* Sc$_{3}$InAlN$_{5}$ (#107), (110) face, d$_{slab}$ = 8.9 Å: PBE (remark: doubtful: it includes the strain energy of another functional's geometry) surface energy σ 0.8 J m⁻²
* MnFeCo (#156): PET-OMat-S (machine-learned potential) bulk modulus 190 GPa
* WSeS (#12), bromine dopant on a sulfur site (site 1 of 2), 1/8 substitution: RPBE (remark: doubtful: it includes the strain energy of another functional's geometry) energy of substitution 2.2 eV
* ScAl$_{2}$N$_{3}$ (#71), neutral vacancy on the aluminum sublattice, 30-atom supercell, referenced to the pure elements: LDA (remark: doubtful: it includes the strain energy of another functional's geometry) formation enthalpy 7.9 eV
* K4Br3Cl (Im-3m), neutral K vacancy, 32-atom cell: PBEsol average outward displacement of the defect's nearest neighbors 0.112 angstrom, greatest distance moved by any host atom 0.237 angstrom
* HfN (#194), (10-10) face, d$_{slab}$ = 8.2 Å: PET-OMAD-S (machine-learned potential) surface energy σ 2.0 J m⁻²
* Zr$_{2}$SiGe (#31): PBEsol formation energy per atom -1.0 eV per atom
* PtPdSi2 (Pmn21), (100) surface, 3.6 Å film: MACE-MPA-0 (machine-learned potential) surface energy σ 1.1 J m⁻²
* CsMoFeP$_{2}$ (#119): PBE volume per atom 23 Å3/atom
* BaSn$_{2}$ (#164), cesium dopant on a barium site, 11.1% Cs substitution: PBEsol cell parameter a 4.688 angstrom, cell length c 5.483 angstrom, average bond length at the dopant site (6 nearest neighbors) 3.534 angstrom
* PtNiSi (#119): SevenNet-0 (machine-learned potential) bulk modulus 184 GPa
* BaPtZnGa (R3m), (11-20) surface, 6.6 Å film: LDA electronic density of states near the Fermi level (within about 0.2 eV) 0.483 states/eV per atom
* wurtzite HgS (#186), (10-10) face, d$_{slab}$ = 11.0 Å: PBE ionization potential (IP) 5.6 eV; vs measured: HgS (phase not stated): ionisation energy = 5.9 eV (photoelectric threshold)
* CuZnAl$_{4}$ (#97), (100) face, d$_{slab}$ = 6.1 Å: PBEsol theoretical bandgap 0.0 eV
* rock-salt ScSe (#225): PET-OMat-S (machine-learned potential) formation energy per atom -1.6 eV per atom
* MgSi$_{2}$ (#166), neutral oxygen in an interstitial position, in the magnesium-rich limit, using a cell of 48 atoms: MACE-MPA-0 (machine-learned potential) formation enthalpy -4.4 eV